First-principles data

- gaseous GaMe(PH3), name: methyl(phosphine)gallium: r²SCAN-D4//ωB97X-D3(BJ) (remark: not checked against measurements; a structure keeps a stray imaginary mode; more diffuse functions might bind the anion more; the ion is at best metastable) adiabatic electron affinity 0.25 eV, anion vertical detachment energy 0.33 eV
- gaseous Co(CO)(NO)(NCMe), name: (acetonitrile)(carbonyl)(nitrosyl)cobalt: B2GP-PLYP-D3(BJ)//ωB97X-D3(BJ) (remark: not checked against measurements; the ion is at best metastable) adiabatic electron affinity 0.29 eV, anion vertical detachment energy 1.05 eV
- gaseous TeOCl2, name: dichlorooxotellurium: CCSD(T)//ωB97X-D3(BJ) adiabatic electron affinity 2.62 eV
- gaseous SnMe2(CH2Ph), name: (benzyl)dimethyltin: ωB97M-V//ωB97X-D3(BJ) (remark: not checked against measurements) adiabatic electron affinity 1.84 eV
- gaseous SiHCl2I, name: dichloroiodosilane: PBE0-D3(BJ)//ωB97X-D3(BJ) (remark: not checked against measurements) adiabatic electron affinity 1.05 eV, anion vertical detachment energy 2.68 eV
- gaseous In(iPr), name: isopropylindium: ωB97M-V//ωB97X-D3(BJ) (remark: not checked against measurements) adiabatic electron affinity 0.22 eV
- gaseous C2H5Cl, name: chloroethane: CCSD(T)//ωB97X-D3(BJ) (remark: not checked against measurements) adiabatic electron affinity (the anion is in loosely held pieces) 0.17 eV
- gaseous IrI4, name: iridium tetraiodide: PBE0-D3(BJ)//ωB97X-D3(BJ) (remark: not checked against measurements; a ground state's spin is unsure) adiabatic electron affinity 3.84 eV
- gaseous MgCpH, name: (cyclopentadienyl)hydridomagnesium: r²SCAN-D4//ωB97X-D3(BJ) (remark: not checked against measurements; more diffuse functions might bind the anion more; the ion is at best metastable) adiabatic electron affinity -0.06 eV, anion vertical detachment energy 0.35 eV
- gaseous RhOI, name: iodooxorhodium: ωB97M-V//ωB97X-D3(BJ) (remark: not checked against measurements) adiabatic electron affinity 3.08 eV
- gaseous Hf(OMe)3(AsH3), name: (arsine)trimethoxohafnium: ωB97M-V//ωB97X-D3(BJ) (remark: not checked against measurements) adiabatic electron affinity (the anion is rearranged) 0.65 eV
- gaseous NbF2Cl2, name: dichlorodifluoroniobium: PBE0-D3(BJ)//ωB97X-D3(BJ) (remark: not checked against measurements; a ground state's spin is unsure) adiabatic electron affinity 1.88 eV, anion vertical detachment energy 2.54 eV
- gaseous BMe2(OAc), name: (acetato)dimethylborane: B2GP-PLYP-D3(BJ)//ωB97X-D3(BJ) (remark: not checked against measurements; the ion is at best metastable; a dipole-bound anion wouldn't show in this basis) adiabatic electron affinity -0.37 eV
- gaseous CrO(NH2)2, name: diamidooxochromium: ωB97M-V//ωB97X-D3(BJ) (remark: not checked against measurements) adiabatic electron affinity 1.40 eV
- gaseous Sn(dmamp)2, name: bis(1-dimethylamino-2-methyl-2-propoxo)tin: B2GP-PLYP-D3(BJ)//ωB97X-D3(BJ) (remark: not checked against measurements; the ion is at best metastable) adiabatic electron affinity (the anion is rearranged) -0.30 eV, anion vertical detachment energy (the anion is rearranged) 1.00 eV
- gaseous W(tBu)F4, name: (tert-butyl)tetrafluorotungsten: ωB97M-V//ωB97X-D3(BJ) (remark: not checked against measurements) adiabatic electron affinity 1.99 eV
- gaseous AlMe2(NH2), name: amidodimethylaluminium: ωB97M-V//ωB97X-D3(BJ) (remark: not checked against measurements; more diffuse functions might bind the anion more; the ion is at best metastable) adiabatic electron affinity -0.41 eV, anion vertical detachment energy 0.16 eV
- gaseous CF3OCFCF: ωB97M-V//ωB97X-D3(BJ) (remark: not checked against measurements) adiabatic electron affinity 2.74 eV
- gaseous S, name: sulfur atom: ωB97M-V//ωB97X-D3(BJ) (remark: not checked against measurements) adiabatic electron affinity 2.13 eV
- gaseous Si2H6, name: disilane: PBE0-D3(BJ)//ωB97X-D3(BJ) (remark: not checked against measurements; the ion is at best metastable) adiabatic electron affinity -0.41 eV, anion vertical detachment energy 0.73 eV
- gaseous SiF2(acac), name: (acetylacetonato)difluorosilicon: ωB97M-V//ωB97X-D3(BJ) (remark: not checked against measurements) adiabatic electron affinity 0.41 eV
- gaseous PMe2(SMe), name: (methanethiolato)dimethylphosphine: PBE0-D3(BJ)//ωB97X-D3(BJ) (remark: not checked against measurements; the ion is at best metastable) adiabatic electron affinity -0.47 eV, anion vertical detachment energy 1.07 eV
- gaseous Ga(Me-amd), name: (N,N'-dimethylacetamidinato)gallium: CCSD(T)//ωB97X-D3(BJ) (remark: not checked against measurements; the ion is at best metastable; a dipole-bound anion wouldn't show in this basis) adiabatic electron affinity (the anion is rearranged) -0.21 eV
- gaseous P(OH)2, name: dihydroxophosphorus: CCSD(T)//ωB97X-D3(BJ) (remark: not checked against measurements; a ground state's spin is unsure) adiabatic electron affinity (the anion is in loosely held pieces) 0.68 eV, anion vertical detachment energy (the anion is in loosely held pieces) 1.76 eV